| Formula | Space group | Case | Method | Remark | Result |
|---|---|---|---|---|---|
| ordered PtSe1.5Te0.5 | No. 156 | neutral tellurium-on-platinum antisite (site 4 of 4), supercell of 36 atoms | BEEF-vdW | doubtful: the average over energy may be far from the value at the Fermi level itself, and can even change the other way | average DOS within approximately ±0.4 eV of the Fermi level 0.343 states/eV per atom |
| La3CSb | No. 221 | yttrium dopant on a lanthanum site, site fraction 1/24 | HSE06 | - | average DOS within approximately ±0.4 eV of the Fermi level 0.568 states/eV per atom |
| Li2ScMnS4 | No. 10 | titanium dopant on a scandium site, site fraction 1/4 | r²SCAN | - | average DOS within approximately ±0.4 eV of the Fermi level 0.199 states/eV per atom; spin polarization near the Fermi level 99.08 %; M_tot per cell 17 μ_B; maximum site-projected spin moment 4.034 μ_B |
| La5Sn3Cl | No. 193 | bromine dopant on a chlorine site, site fraction 1/4 | LDA | - | average DOS within approximately ±0.4 eV of the Fermi level 0.791 states/eV per atom |
| Mg6ZnAl | No. 12 | tin dopant on a zinc site, site fraction 1/4 | r²SCAN | - | average DOS within approximately ±0.4 eV of the Fermi level 0.356 states/eV per atom |
| Co3Pt2Cu3 | Pmmm | neutral Co-on-Cu antisite (next to 4 Co, 4 Cu and 4 Pt), 32-atom cell | GAM | - | average DOS within approximately ±0.4 eV of the Fermi level 1.120 states/eV per atom; spin polarization near the Fermi level -78.94 %; M_tot per cell 27.62 μ_B; maximum site-projected spin moment 1.988 μ_B |
| MgY8S4 | No. 12 | - | HISS | - | average DOS within approximately ±0.4 eV of the Fermi level 0.546 states/eV per atom |
| CaNiCN | No. 129 | boron dopant on a nitrogen site, site fraction 1/8 | r²SCAN | - | average DOS within approximately ±0.4 eV of the Fermi level 0.323 states/eV per atom |
| Au3O4 | No. 14 | palladium dopant on a gold site (site 2 of 2), site fraction 1/12 | HSE06 | - | average DOS within approximately ±0.4 eV of the Fermi level 0.259 states/eV per atom |
| Sc5Co2Au | No. 69 | neutral gold-on-scandium antisite (site 3 of 3), supercell of 32 atoms | HISS | - | average DOS within approximately ±0.4 eV of the Fermi level 0.549 states/eV per atom |
| USiS | No. 129 | tantalum dopant on a uranium site, site fraction 1/8 | LDA | - | average DOS within approximately ±0.4 eV of the Fermi level 1.551 states/eV per atom; spin polarization near the Fermi level 44.00 %; M_tot per cell 11.3 μ_B; maximum site-projected spin moment 1.609 μ_B |
| PtNi3Si5 | P3m1 | - | HISS | - | average DOS within approximately ±0.4 eV of the Fermi level 0.217 states/eV per atom |